Calculated properties

Compound & Space group & observed & Theory & Result \\
\hline
Ca2MgF6 & P312 & - & r2SCAN & computed band gap 7.72 eV \\
orthorhombic ZrTiO4 & P2_12_12 & - & r2SCAN & volume 11.4 Å³/atom \\
CrSi2-type NbGe2 & - & formation enthalpy = -20.8 kcal/mol (298 K) & r2SCAN & formation energy -0.33 eV/atom \\
hexagonal YPt3H3 & P6_3/mmc & - & r2SCAN & volume 12.2 Å³/atom \\